Simulation summary

PBEsol gives Cs2Y2MgZnSe6 in Amm2 a lowest ω_opt(Γ) (< 0 if imaginary) of 32.85 1/cm, a direction-averaged optical dielectric constant of 5.427 and a polarization-averaged long-wavelength refractive index of 2.330.
r2SCAN+rVV10 predicts that Tl2Pb2S3 in C2/m, #12 (+2% isotropic strain within the (001) plane) has an E_strain of 4.640 meV/atom and a ⟨σ∥⟩ (tension positive) of 1.338 GPa.